DFT results

Compound; Space group; System; Method; Remark; Result
a-Ga₂O₃; -; "Ga atom (bonded to 5 O; 2.61 Å from the defect) at interstitial H (charge +1; as a hydroxyl; nearest metals Ga at 2.4 Å, Ga at 2.5 Å, Ga at 2.6 Å, Ga at 2.7 Å and Ga at 3.2 Å)"; r2SCAN; "such values missed their lab check; a learned potential made the glass"; "⁷¹Ga quadrupolar coupling constant C_Q 14.6 MHz; EFG tensor asymmetry 0.41"
substitutional N on the O site in amorphous In-Ga-O (In:Ga = 2:1); -; at an O site originally bonded to Ga at 1.85 Å, In at 2.17 Å, In at 2.18 Å, Ga at 2.23 Å, Fermi level at the conduction band minimum, against ½N2 and ½O2; DD-PBE0; "a learned potential made the glass; not checked against measurements, and a related check on crystals missed; one site in one model"; "E_f (q = +1) 5.55 eV; E_f (q = -1) 3.63 eV"
homogeneous gas-phase conversion of MoF₆ to Mo(N(CH₃)₂)F₅ by ligand exchange with Al(N(CH₃)₂)3 releasing Al(N(CH₃)₂)2F; -; -; ωB97X-D3(BJ); -; "ΔS_TS (298 K, 1 bar, singlet, step 1 of 2, vs. separated reactants) -158.9 J/(mol K); zero-point energy contribution to the transition-state enthalpy relative to the separated reactants (singlet pathway, step 1 of 2) 2.0 kJ mol⁻¹"
Ir/Ir(111), single adatom; -; -; r²SCAN+rVV10; -; "nearest-neighbor Ir distance at the lowest-energy site 2.44 Å; adatom height at the lowest-energy site, relative to the outermost atom of the clean surface 1.83 Å; q_Bader at the most stable adsorption site -0.06 e; adatom local spin magnetic moment, magnitude, by Hirshfeld analysis at the energetically most favourable site 0.94 Bohr magnetons; ΔE(hcp − fcc) -0.077 eV"
zinc-blende GaAs; F4̄3m; H substitutional on As (H_As), defect charge -2, off-center H resembling an interstitial next to a vacancy, scattering by free carriers excluded, 1e20 defects per cm³; PBEsol (partly with r²SCAN force constants) + T-matrix and Boltzmann transport; "the same calculation in r2SCAN missed its lab check on dopants that give free carriers; the defect's scattering is probably a little low; may not be converged in the phonon mesh; from a small supercell, whose images affect the defect strongly; rough, as an atom is too loosely held to be harmonic; rough, as it relaxed to another structure than r2SCAN's; that move may be an artifact of one k-point; rough, as its distortion may be an artifact of one k-point"; lattice thermal conductivity κ_L at 300 K including only the force-constant perturbation of the defect 9.62 W/mK
gaseous WO2Br2; -; -; PBE0-D3(BJ); -; "molecular dipole moment 2.22 D; orbital energy of the HOMO, ε_HOMO -9.36 eV; calculated HOMO-LUMO gap (E_LUMO − E_HOMO) 5.98 eV; zero-point energy (ZPE) 22.0 kJ mol⁻¹; standard-state entropy at 298 K 365 J/(mol K)"
bare TiN(100) slab; -; "reaction RuCp2 → C10H9Ru* + H* (by C-H scission, on the surface's metal atoms; RuCp2 = bis(cyclopentadienyl)ruthenium) at a full inhibitor layer of ethanol (bound by EtOH → C2H5O* + ½ H2; 6.7 per nm²), A = 1.78 nm², P = 10 Pa"; transition-state theory on r²SCAN+rVV10; "not checked against measurements; from a constrained structure, not a true saddle; with estimated vibrations"; "activation energy of the reaction from the adsorbed state, from the local Arrhenius slope at 250 °C 2.88 eV; lg(A/s⁻¹) for the forward reaction of the adsorbed reactant, T = 250 °C 12.8; log10 of the surface reaction rate constant relative to the adsorbed state, k in s⁻¹, T = 250 °C -15.0; log10 of the reactive uptake coefficient at 250 °C -27.6"
Si2N2O; Cmc21; F on O's site next to P on Si's site, charge -2, atom: Si with 1 F at 1.59 Å and 3 N at 1.71 to 1.72 Å, 1.6 Å from the defect; HSE06 ΔSCF on r²SCAN geometries; "such values missed their lab check; the frozen core may make Si's shifts 10 to 20% too large"; ΔE_B(Si 2p) relative to the perfect crystal -0.70 eV
Mo; Im-3m; free-standing 0.63 nm thick (100) film, 4 atomic layers, with 10.1 Cl atoms/nm² adsorbed in an ordered layer on the top face, 300 K, current along [001]; r2SCAN; "not checked against measurements; the adsorbed atoms are so close that they probably repel and overlap"; "conductance per unit width in the ballistic limit (Fermi energy shifted by -0.2 eV) 7.58 G₀/nm; conductance per unit width in the ballistic limit (Fermi energy shifted by -0.1 eV) 5.86 G₀/nm; conductance per unit width in the ballistic limit (Fermi energy shifted by +0.1 eV) 5.96 G₀/nm; conductance per unit width in the ballistic limit (Fermi energy shifted by +0.2 eV) 6.98 G₀/nm"
the gas-phase dissociative ionization e⁻ + Ru(PhEt)(cod) → Ru(PhEt) + cod⁺ + 2 e⁻; -; PhEt: ethylbenzene, cod: 1,5-cyclooctadiene; B2GP-PLYP-D3(BJ)//ωB97X-D3(BJ); "not checked against measurements; the double hybrid and the other functionals disagree"; thermodynamic threshold (T = 0 K) 12.78 eV
Au_i in amorphous TaN; -; relaxed from the largest voids, site-averaged; RPBE on r²SCAN geometries; "the same calculation in r2SCAN missed its lab check; a learned potential made the glass; a lower path may be missing; single hops understate the barrier to diffusion"; "migration barrier of the lowest-energy single hop, relative to its starting site 2.84 eV; solution energy at the saddle point of the lowest-barrier hop, relative to bulk Au 3.73 eV"
0.25 ML O(hcp)/Ru(0001)-(2×2); -; "surface Ru atom (bonded to O and 9 Ru, and to O of the adsorbate; 1.1 Å below the adsorbate-free surface's top heavy atom; one of 2 alike) beside reacted N2O (split into N2 (on Ru) and O (on Ru)), adsorption density 0.99 nm⁻²"; RPBE ΔSCF on r²SCAN+rVV10 geometries; other products may be lower; "Ru 3d5/2 core-level binding energy relative to E_F (calibrated against one experimental peak) 280.27 eV; Ru 3d5/2 core-level shift with respect to the substrate line 0.27 eV"